Formula	System	Method	Remark	Result
silanol-terminated SiO2 (α-cristobalite, (101) face) with 4.9 single ≡Si–OH sites per nm²	Hf atom (in a molecule with no bond to the surface; bonded to 4 N) of intact adsorbed Hf(NEtMe)4, coverage 0.61 per nm²	PBEsol ΔSCF on r²SCAN+rVV10 geometries	its lab check passed, but had no case like this; its calibration, in a metal, may not carry over; at best metastable, as a reacted form is lower; less sure for a transition metal in a compound	Hf 4f7/2 BE (vs. E_vac of the adsorbate-free surface, one-point calibration to experiment) 20.06 eV
W_In-H complex near the a-HfO2/a-In3GaZn2O8 interface	3.0 Å into the amorphous In3GaZn2O8 from interface 1	HSE06	one site in one model; this method missed its lab check	Fermi-contact term A_iso for W-183, atom of highest spin density, q = +1 -107.2 MHz
initially clean (100) surface of NiO after 2.9 O per nm² have each been replaced by 2 Cl	1.38 nm² cell	RPBE//r²SCAN+rVV10	a rebuilt layer, which a real surface needn't reach	vacuum level shift relative to the unmodified surface, referenced to the electrostatic potential deep in the slab 1.54 eV
bare alpha-Al2O3(0001)	etch step *OH + *OH → *O + H2O(g) (H2O forming from OH and a neighbouring OH; once the site has reacted with 2 HF), 1.37 nm² cell	HSE06-D3(BJ)//r²SCAN+rVV10	not checked against measurements; the initial surface may have a lower form	energy change of reaction through to fully separated products 2.82 eV; ΔEr for forming the adsorbed products, before they desorb 1.48 eV
amorphous In-Ga-Zn oxide (In:Ga:Zn = 4:2:3)	O atom (bonded to 2 In and 1 Ga; 3.53 Å from the defect) at an O vacancy holding two H (charge 0; as two H on metals; the missing O was bonded to 3 In and 1 Zn; nearest metals Zn at 2.1 Å, In at 2.2 Å, In at 2.3 Å, In at 2.5 Å and Zn at 3.1 Å)	r2SCAN	such values missed their lab check; a learned potential made the glass	¹⁷O quadrupolar coupling constant C_Q 5.14 MHz; quadrupolar asymmetry 0.17
Ag_Al at the Σ5 (210)[001] STGB in L1₂ Al3Sc	substituting for Al 1.3 Å from the boundary plane, one solute atom per 1.12 nm²	r2SCAN	not checked against measurements	E_seg relative to a substitutional site in bulk Al3Sc (negative if bound) -0.33 eV
a-InGaZnO4 at a low density of 5.24 g/cm³	O atom (bonded to 1 In, 1 Ga and 1 Zn; 2.40 Å from the defect) at an O vacancy (charge 0; the missing O was bonded to 1 In, 1 Ga and 1 Zn; nearest metals Zn at 1.7 Å, In at 1.7 Å, Ga at 2.8 Å, In at 3.1 Å and Ga at 3.3 Å)	r2SCAN	such values missed their lab check; a learned potential made the glass	¹⁷O quadrupolar coupling constant C_Q 4.66 MHz; quadrupolar asymmetry 0.08
the reaction Al(CH3)I2* → AlI2* + CH3* on Cu(111)	-	harmonic transition-state theory on RPBE//rev-vdW-DF2	-	log10(k1/s⁻¹), forward step, T = 200 °C -0.4; log10(k1/s⁻¹), forward step, T = 300 °C 1.7; log10(k1/s⁻¹), forward step, T = 400 °C 3.3; log10 kb (s⁻¹ per site, unit coverages) at 300 °C 10.4; log₁₀ of the surface reaction probability per collision from the gas phase at 300 °C -8.3
Ti–N bond scission by H3PO4(aq) in the Ti(OH)3-NH2 cluster model of an oxidized Ti nitride surface	3 further explicit waters, etchant at 1 mol/L, a path on which the metal first binds the new group	ωB97M-V/SMD//B3LYP-D4	this method missed its lab check; the change with temperature is unreliable; the metal has fewer neighbors than in many solids, so may react far more easily than its film; the metal may hold too few waters; ωB97M-V's barriers on metals are below measured ones	Gibbs free energy of activation ΔG‡ at 80 °C for the greatest climb from the reactants or any previously reached minimum 37.5 kJ mol⁻¹; log10 of the Eyring rate constant per bond (s⁻¹) at 80 °C and 1 M etchant 7.3; Gibbs free energy of activation ΔG‡ at 160 °C for the greatest climb from the reactants or any previously reached minimum 35.7 kJ mol⁻¹; log10 of the Eyring rate constant per bond (s⁻¹) at 160 °C and 1 M etchant 8.6
gaseous MoO2Br	name: bromodioxomolybdenum	PBE0-D3(BJ)//ωB97X-D3(BJ)	not checked against measurements	ionisation energy (vertical) 9.52 eV; AIE 9.20 eV; vertical electron affinity 2.12 eV
hcp metallic lead	-	RPBE + Boltzmann transport	the phonons aren't converged; the lattice has imaginary phonons at 295 K in one or more functionals; the mean free path is too short for Boltzmann transport to be reliable	ρa(373 K), phonon-limited 31.9 micro-ohm cm; ρph along the c axis at 373 K 28.1 micro-ohm cm; orientationally averaged phonon-limited resistivity at 373 K 30.5 micro-ohm cm
10-cation-layer free-standing (11-20) slab of hexagonal wurtzite AlN (P63mc)	with 1 H2O taken up on each face per 27 Å² cell	LDA on r²SCAN+rVV10 geometries	not checked against measurements	energy with respect to bulk wurtzite (P63mc) and gas-phase H2O at 0 K 126.7 meV per cation